{"formula": "CsNa2BiBr6", "sg": "No. 146", "case": "(0001)-plane biaxial strain: -2.4%", "xc": "WC", "V/N [Å³/atom]": 34}
{"formula": "Y3Zn2Ga", "sg": "No. 164", "xc": "LDA", "V/N [Å³/atom]": 21}
{"formula": "Ge2SiC", "sg": "No. 115", "case": "+0.75% uniaxial strain parallel to [110]", "xc": "PBEsol", "V/N [Å³/atom]": 16}
{"formula": "LaPdZnGe2", "sg": "No. 119", "case": "(110)-plane biaxial strain: +2%", "xc": "r2SCAN", "V/N [Å³/atom]": 20}